* ε-Au3In, axes labelled so that a is shorter than b: RPBE + Boltzmann transport (remark: the same calculation in r2SCAN missed its lab check) a-axis electron mean free path at 295 K, ρλ/ρ_ph 7.54 nm, b-axis electron mean free path at 295 K, ρλ/ρ_ph 6.57 nm, electron mean free path in the c direction at 295 K, as the ρλ product over the electron-phonon resistivity 7.41 nm, λ_e along a (current-weighted, T = 295 K) 7.92 nm, electron mean free path along [010], weighted by contribution to the current, at 295 K 7.01 nm, c-axis electron mean free path at 295 K (current-weighted average) 7.77 nm
* isolated neutral Y–Ir diatomic system, lowest-energy electronic solution found, head-on encounter, energy as E_CM: scalar-relativistic ωB97M-V (remark: not checked against measurements; lacks spin-orbit coupling, which matters here) turning-point distance for a collision energy of 1 eV 1.713 Å, turning-point distance for a collision energy of 3 eV 1.665 Å, turning-point distance for a collision energy of 10 eV 1.553 Å, turning-point distance for a collision energy of 30 eV 1.390 Å, turning-point distance for a collision energy of 100 eV 1.165 Å
* gaseous IrH(OH)Cl(CO)3: ωB97X-D3(BJ) permanent dipole moment 3.88 D
* saddle-point configuration for an inward O hop at the Si-terminated NiSi2(111) surface, weakest-bound O_ads of 3 per cell (5.9 atoms nm⁻²), between its minimum-energy sites on the surface and in the first 2.58 Å below, coadsorbates staying on the surface: rev-vdW-DF2 (remark: the layer reconstructs the surface, and other reconstructions may be lower; rough, as the saddle is mainly a motion of other atoms; the saddle leads to a state with a displaced host atom) lower of the two O vibrational frequencies perpendicular to the path (host atoms fixed) 281 cm^-1, higher frequency of the two O modes orthogonal to the reaction coordinate in a rigid host 508 cm^-1
* ζ-Nb2O5, H_O, Wyckoff position 8f, coordinated by 2 Nb at 1.94 Å on average: DD-RSH-CAM (remark: this method missed its lab check on levels) zero-phonon line for hole capture in charge state 0 4.15 eV, relaxation energy for hole capture in charge state 0 1.01 eV, average vibrational quantum for hole capture by a center of charge 0 95 meV, HR factor S, lower limit (h⁺ capture, charge state 0) 10.6, classical hole capture barrier (q = 0) 2.42 eV, luminescence peak if a centre of charge 0 captures a hole radiatively 3.14 eV
* amorphous In-Ga-Zn oxide (In:Ga:Zn = 5:1:6), O atom (neighbours In at 2.12 Å (which has 4 O), In at 2.19 Å (5 O), In at 2.26 Å (4 O), In at 2.46 Å (5 O); 2.33 Å from the defect) at an O vacancy (charge 0; the missing O was bonded to 4 In; nearest metals In at 1.5 Å, In at 2.1 Å, In at 2.2 Å, In at 2.6 Å and Zn at 3.7 Å): LAK on r²SCAN geometries (remark: such values missed their lab check; a learned potential made the glass) nuclear quadrupole coupling constant C_Q of ¹⁷O 2.98 MHz, η (EFG) 0.24
* a-HfO2 with a surface OH coverage of 6.7 per nm², reaction O-H* + PH2(tBu) → O-PH(tBu)* + H2 (PH2(tBu) = (tert-butyl)phosphine), 1.19 nm² slab cell, gas phase at 10 Pa: transition-state theory on r²SCAN+rVV10 (remark: this method missed its lab check on sticking probabilities; one patch of a glass that a learned potential made; other bonds change too; with estimated vibrations) Arrhenius E_a of the reaction from the adsorbed state at 250 °C 2.12 eV, log₁₀ of the Arrhenius prefactor for the surface reaction starting from the adsorbed state, in s⁻¹, at 250 °C 11.6, log10[k(250 °C)/s⁻¹] for the adsorbed precursor state reacting -8.8, log10 of the backward rate constant (s⁻¹) at 250 °C 8.0, log10 of the reaction probability per impingement at T = 250 °C -17.1
* Nb3Sb in Pm-3n, r2SCAN structure: r2SCAN meta-GGA ballistic conductance per unit area across the (001) plane 0.228 ×10¹⁵ S/m², ballistic conductance per unit area across the (110) plane 0.237 ×10¹⁵ S/m², ballistic conductance per unit area across the (111) plane 0.245 ×10¹⁵ S/m²
* amorphous InGaZnO4 cooled from the melt at 270 K/ps, Zn atom (bonded to 4 O; 2.00 Å from the defect) at an O vacancy (charge +2; the missing O was bonded to 2 In and 1 Zn; nearest metals Zn at 2.0 Å, In at 2.5 Å, In at 2.6 Å, Zn at 2.8 Å and Zn at 3.0 Å): r2SCAN meta-GGA (remark: not checked against measurements; a learned potential made the glass; includes a lasting rearrangement of the glass; without the cell's charged background, about 0.2 eV higher per unit of positive charge; with the core hole its sign may differ) initial-state Zn 1s core-level binding energy shift relative to the Zn average in the defect-free film -0.20 eV, Zn 1s binding energy shift in the initial-state approximation, relative to the same atom without the defect -0.07 eV
* isolated neutral Te–Ta diatomic system, lowest-energy state found, separate α and β spatial orbitals: scalar-relativistic ωB97M-V (remark: unlike r2SCAN's) difference between the numbers of majority- and minority-spin electrons at 0.4 Å 3
* a-Al2O3 with a surface OH coverage of 7.2 per nm², (cyclopentadienyl)indium adsorbed, A = 1.11 nm² per cell: transition-state theory on r²SCAN+rVV10 (remark: not checked against measurements; one patch of a glass that a learned potential made; the adsorbed molecule has a nearly broken bond; the slab has a lower form) Arrhenius activation energy for molecular desorption (250 °C) 0.87 eV, log10 of the frequency factor for molecular desorption in s⁻¹ at 250 °C 16.7, log10 of the first-order rate constant for molecular desorption in s⁻¹ at 150 °C 6.3, log10 of the first-order rate constant for molecular desorption in s⁻¹ at 250 °C 8.3, log10 of the first-order rate constant for molecular desorption in s⁻¹ at 350 °C 9.7, log10 of the first-order rate constant for molecular desorption in s⁻¹ at 450 °C 10.6
* a-InGaO (In:Ga = 3:1), In atom (bonded to 6 O; 3.70 Å from the defect) at an O vacancy (charge 0; the missing O was bonded to 3 In and 1 Ga; nearest metals Ga at 1.6 Å, In at 1.9 Å, In at 2.4 Å, In at 2.5 Å and In at 3.7 Å): HSE06 on r²SCAN geometries (remark: such values missed their lab check, which had only other elements; a learned potential made the glass) ¹¹⁵In NMR quadrupolar coupling parameter C_Q 116 MHz
* slab model of the monoclinic Hf0.5Zr0.5O2 (-101) surface (P21/c, free-standing, 8 cation layers), Hf and Zr on alternating planes, each surface covered with 1 NH3 per 35 Å² cell: r²SCAN+rVV10 (remark: not checked against measurements) mean NH3–cation bond distance for surface NH3 with 1 cation neighbour 2.35 Å, net Bader charge averaged over surface NH3 units each bonded to 1 metal ion 0.08 e, average metal–oxygen bond distance for surface O bonded to 2 cations 2.05 Å, average net atomic charge (Bader) of surface oxygen with 2 cation neighbors -1.30 e, average metal–oxygen bond distance for surface O bonded to 3 cations 2.12 Å, average net atomic charge (Bader) of surface oxygen with 3 cation neighbors -1.32 e
* LiNbO3 in R3c, No. 161, LiNbO3-type, uniaxial tension along [0001], other stress components relaxed: r2SCAN meta-GGA bond distance r_Li–O (bond with the largest elongation, ε_tensile = 0%) 2.238 Å, bond distance r_Li–O (bond with the largest elongation, ε_tensile = 1%) 2.238 Å, bond distance r_Li–O (bond with the largest elongation, ε_tensile = 2.5%) 2.240 Å, bond distance r_Li–O (bond with the largest elongation, ε_tensile = 5%) 2.250 Å, bond distance r_Li–O (bond with the largest elongation, ε_tensile = 7.5%) 2.270 Å, bond distance r_Li–O (bond with the largest elongation, ε_tensile = 10%) 2.291 Å
* isolated neutral Mn–Cd diatomic system, lowest-energy electronic solution found, head-on encounter, energy as E_CM: scalar-relativistic MP2 (remark: not checked against measurements) turning-point distance for a collision energy of 1 eV 2.339 Å, turning-point distance for a collision energy of 3 eV 2.046 Å, turning-point distance for a collision energy of 10 eV 1.707 Å, turning-point distance for a collision energy of 30 eV 1.401 Å, turning-point distance for a collision energy of 100 eV 1.085 Å, turning-point distance for a collision energy of 300 eV 0.830 Å
* gas-phase dissociative ionization e⁻ + 1-C4H8 → CH2CHCH2CH2 + H⁺ + 2 e⁻, parent molecule: 1-butene: PBE0-D3(BJ)//ωB97X-D3(BJ) 0 K thermochemical threshold energy 17.78 eV
* wurtzite GaN in P6_3mc, No. 186, N_Ga, M_tot = 0 μ_B at q = 0, M_tot = 1 μ_B at q = -1, metastable state at q = 0: r2SCAN meta-GGA (remark: such values missed their lab check) emission FWHM at 0 K for hole capture in charge state -1 0.40 eV
* 2×1-reconstructed Si(100) with OH and H sharing each dimer and no alternation of the OH side along the row, reaction O-H* + HfCl4 → O-HfCl3* + HCl (first ligand exchange), A = 1.18 nm² per surface cell: ωB97M-V//r²SCAN+rVV10 (remark: not checked against measurements) binding energy before reaction (negative if bound) -1.45 eV, reaction energy with both reactants and products at infinite separation -0.59 eV, reaction energy to the adsorbed product state, referenced to the separated reactants, before desorption -0.84 eV, energy needed to release the adsorbed product into the gas phase 0.25 eV
* clean Ru(0001) surface, reaction [C3H8N]* + HfCl4 → Cl* + [C3H8N]HfCl3* at a full inhibitor layer of trimethylamine (bound by NMe3 → C3H8N* + ½ H2; 3.2 per nm²), A = 1.57 nm² per cell: optB88-vdW//r²SCAN+rVV10 (remark: not checked against measurements; the top may be a constrained point on the way into the layer) TS energy relative to separated reactants -0.18 eV
* Co(tmeda)(C2H4)Cl adsorbed on Al/Co-terminated CoAl(110), tmeda: tetramethylethylenediamine: rev-vdW-DF2 (remark: a pose with a barely broken bond is lower; some starts fell apart, so it may be short-lived) net charge of the adsorbed species by Bader analysis -1.49 e, ΔΦ_ads at an area of 1.6 nm² per adsorbate -1.45 eV, highest-frequency harmonic mode of the adsorbate 3053 cm^-1
* clean Cu(111) surface, O atom (in Cl3MoO; bonded to Mo, and to Cu of the surface) of reacted MoOCl4 (split into Cl3MoO (on Cu) and Cl (on Cu)), surface coverage 1.14 nm⁻²: r²SCAN+rVV10 (remark: other products may be lower) O–Mo bond length 1.70 Å, length of the O-Cu bond to the substrate 2.10 Å, height relative to the topmost heavy atom of the surface before adsorption 2.1 Å
* the reaction SiBr3Cl* → SiBr3* + Cl* on Si-terminated Mo3Si(110): rev-vdW-DF2 (remark: DFT didn't follow the whole path) length of the breaking Cl-Si bond in the transition state 2.12 Å, magnitude of the imaginary frequency at the transition state in the rigid-slab approximation 67 cm^-1, q_Bader(ads) at the TS -0.23 e, ΔE_ZPE‡ for the forward reaction -0.02 eV
* a-SiO2 with a surface OH coverage of 4.1 per nm², aniline adsorbed, A = 1.45 nm² per cell: r²SCAN+rVV10 (remark: one patch of a glass that a learned potential made; the slab has a lower form) Δμ_z of the cell on adsorption, with z along the outward normal and positive meaning positive end outward 0.01 e Å, ΔZPE for adsorption 0.05 eV, harmonic entropy change of adsorption, ΔS_ads(250 °C, 1 bar) -176 J/(mol K)
* the asymmetric 47° grain boundary (-3 7 -6)/(-3 1 -6) in C11b WSi2: r2SCAN meta-GGA (remark: a lower structure may exist) V_exc per unit area 0.38 Å, minimum Si-Si distance 2.30 Å, minimum Si-W distance 2.42 Å, minimum W-W distance 3.01 Å
* fluorine at a Σ3 (110) twist grain boundary in body-centered cubic molybdenum, interstitial occupancy, solute areal density of 4.75×10¹⁴ cm⁻²: r2SCAN meta-GGA minimum F-Mo distance 2.13 Å, Bader-analysis charge state of the fluorine solute (negative = electrons gained) -0.83 e, expansion normal to the boundary relative to the clean boundary 0.42 Å
* the gas-phase dissociative electron attachment e⁻ + TiCpMe2 → TiCpMe + CH3⁻: r²SCAN-D4//ωB97X-D3(BJ) (remark: not checked against measurements) 0 K thermochemical threshold energy 2.56 eV
* the gas-phase reaction BiH2(OH) → BiH + H2O: PBE0-D3(BJ) magnitude of the imaginary frequency at the transition state 1446 cm^-1, Bi-H distance of the breaking bond at the TS 1.862 Å, Bi-O distance of the breaking bond at the TS 2.285 Å, d(O-H) of the forming bond in the transition state 1.428 Å
* an O vacancy in amorphous In-Ga-Zn oxide (In:Ga:Zn = 10:1:1), mean over sites: DD-PBE0 + transition-state theory with r²SCAN prefactors (remark: a learned potential made the glass; not checked against measurements) log10 rate constant (s⁻¹) at 100 °C for the lowest-barrier vacancy migration step, q = +2 6.3, log10 rate constant (s⁻¹) at 250 °C for the lowest-barrier vacancy migration step, q = +2 8.2, log10 rate constant (s⁻¹) at 400 °C for the lowest-barrier vacancy migration step, q = +2 9.3
* an O dangling bond (backed by one Ge) near the interface of GeO2 on Ge(001), 5.0 Å into the amorphous GeO2 from interface 2: HSE06 hybrid DFT (remark: one site in one model; one charge is only metastable; this method missed its lab check) defect level for the vertical transition from charge 0 to -1, measured from the germanium valence band edge 0.88 eV, lattice relaxation energy following the vertical 0 → -1 transition 0.97 eV, configuration coordinate displacement ΔQ for the 0/-1 transition 4.3 amu^½ Å
* dissociation of adsorbed SiHI2 into SiI2* and H* on Si-terminated CoSi2(111): RPBE//rev-vdW-DF2 forward activation barrier from the adsorbed reactant 0.29 eV
* amorphous WO3 with 4.1 OH per nm² (a model of tungsten's native oxide), reaction OH* + BuPO3H2 → O2P(OH)Bu* + H2O (BuPO3H2 = butylphosphonic acid), 1.46 nm² cell: HSE06-D3(BJ)//r²SCAN+rVV10 (remark: r2SCAN+rVV10 missed its lab check on barriers; from a constrained structure, not a true saddle; one patch of a glass that a learned potential made) activation energy E_a referenced to the adsorbed state 1.02 eV, TS energy relative to separated reactants -0.60 eV
* gas-phase reaction Pt(MeCp)2 → Pt(MeCp) + MeCp: a collision-limit estimate on ωB97M(2)//PBE0-D3(BJ) (remark: not checked against measurements) upper bound on log10(k∞/s⁻¹) at 200 °C -18.7, upper bound on log10(k∞/s⁻¹) at 300 °C -11.7, upper bound on log10(k∞/s⁻¹) at 400 °C -6.8